Calculated properties

Crystal; Space group; Case; Functional; Remark; Isotropic hyperfine coupling constant of ¹⁷⁷Hf [MHz]; ¹⁷⁷Hf dipolar HFC A_dip (A∥ = A_iso + 2A_dip) [MHz]
monoclinic hafnium oxide; P21/c, #14; lanthanum incorporated on the hafnium sublattice paired with tantalum incorporated on the hafnium sublattice (LaHf–TaHf), charge -1, spin 1/2, about C1 symmetry, nucleus: Hf with 7 O at 2.05 to 2.23 Å, 3.39 Å from the atom with the most spin; r2SCAN on HSE06 geometries; "hardly checked against measurements for such a metal; the isotropic part lacks core polarization"; 21.3; -0.33